DFT results

With GGA-PBEsol, we obtain for monoclinic VHf₂ScC₄ (space group P2/m, monoclinic) (-4.5% biaxial strain in the (010) plane, other dimensions held) a mean density of states in a window of roughly ±0.2 eV centred on EF of 0.184 states/eV per atom, a strain energy per atom of 96.32 meV atom⁻¹ and an average in-plane stress (tensile positive) of -33.55 GPa.
With HISS, we obtain for orthorhombic Ga₃ZnTi₂ (space group Cmmm, orthorhombic) (-1.5% uniaxial strain along [100]) a mean density of states in a window of roughly ±0.2 eV centred on EF of 0.270 states/eV per atom.
Calculations on trigonal HfRu₂VN₄ (space group P3m1, trigonal) (on the lattice of VRu2MoN4) with r²SCAN yield a mean density of states in a window of roughly ±0.2 eV centred on EF of 0.460 states/eV per atom.
Calculations on V2Re7 (space group P-3m1) (-0.8% biaxial strain in the (0001) plane) with HSE yield a mean density of states in a window of roughly ±0.2 eV centred on EF of 0.586 states/eV per atom, a strain energy per atom of 3.767 meV atom⁻¹ and an average in-plane stress (tensile positive) of -4.867 GPa.
Calculations on tetragonal TlPd₂La₂ (space group P4/mbm, tetragonal) (at 4.5 GPa) with HSE (remark: doubtful) yield a mean density of states in a window of roughly ±0.2 eV centred on EF of 0.326 states/eV per atom.
With r2SCAN+rVV10, we obtain for cubic CdNi₄Hf (space group F4̄3m, cubic) a mean density of states in a window of roughly ±0.2 eV centred on EF of 0.671 states/eV per atom.
With DFT-LDA, we obtain for Ta2Cr (space group I4/mmm) (+0.5% uniaxial strain along [110]) a mean density of states in a window of roughly ±0.2 eV centred on EF of 1.159 states/eV per atom and a mean Fermi speed of 3.806 10⁵ m/s.
Calculations on hexagonal VC (space group P6₃/mmc, hexagonal) (started as wurtzite) with WC yield a mean density of states in a window of roughly ±0.2 eV centred on EF of 0.673 states/eV per atom and a mean Fermi speed of 3.652 10⁵ m/s.
Calculations on NiAs-type ZrTe (space group P63/mmc) with r²SCAN yield a mean density of states in a window of roughly ±0.2 eV centred on EF of 0.360 states/eV per atom, an isotropic shear modulus μ (Hill approximation) of 58.50 GPa, a Young's modulus (Voigt–Reuss–Hill average) of 146.6 GPa, a relative energy vs. the P6̄m2 polymorph of 82.98 meV atom⁻¹, a ν (Hill average) of 0.253 and an isotropic aggregate VP of 4.845 km/s.
With HSE, we obtain for BaSrHg2P2 (space group P-3m1) a mean density of states in a window of roughly ±0.2 eV centred on EF of 0.500 states/eV per atom.
Calculations on hexagonal MoZrS₂Te₂ (space group P6̄m2, hexagonal) (on the lattice of TiMoS2Te2) with HSE yield a mean density of states in a window of roughly ±0.2 eV centred on EF of 0.543 states/eV per atom.
With GGA-PBEsol, we obtain for Nb2Mo5 (space group I4/mmm) (+1.6% uniaxial strain along [110]) a mean density of states in a window of roughly ±0.2 eV centred on EF of 0.537 states/eV per atom, a strain energy per atom of 3.207 meV atom⁻¹ and a uniaxial tensile stress (negative in compression) of 3.897 GPa.